{"formula": "Cs4Pa3US12", "sg": "Im-3m, #229", "xc": "r²SCAN+rVV10", "electron effective mass mn* (density of states) [m0]": 7.4, "NC (300 K) [cm^-3]": 5e+20, "CB1–CB2 separation within the CBM spin channel [eV]": 0.00, "effective hole mass [m0]": 0.66, "density-of-states mass md* for holes [m0]": 3.2, "effective density of states for holes at room temperature [cm^-3]": 1.4e+20}